First-principles data

Compound  Symmetry  Theory  Bulk modulus B_0 [GPa]
GaAl₂P₂N  Cm, No. 8  PET-OMat-S (machine-learned potential)  99